r2SCAN on HSE06 geometries predicts that the point defect Ge_Si in beta-silicon nitride (charge -1, spin 1/2, about Cs symmetry, nucleus: N with 3 Si at 1.74 Å, 3.0 Å from the atom with the most spin) (remark: this charge is never the stable one) has a quadrupolar coupling constant C_Q for nitrogen-14 of -2.24 MHz and a site spin magnetisation (Voronoi-cell integration) of 0.034 electrons.